First-principles data

HSE06 gives a copper atom occupying a gallium lattice site in Ga1 N1 (charge state 0, 2 unpaired spins) (remark: its small supercell probably lowers the symmetry; rough, as its electronic state depends on the k-points) a nearest-neighbor Cu–N distance of 1.95 Å, a spring constant for stretching between copper and the closest nitrogen atom of 6.7 eV/Å², a separation of copper from its 2nd nearest neighbouring nitrogen atom of 1.98 Å, a Cu–N stretching force constant for the 2nd nearest N atom of 5.3 eV/Å², a 3rd shortest Cu–N interatomic distance of 2.00 Å and a Cu–N bond-stretching force constant k (3rd closest N atom) of 3.0 eV/Å².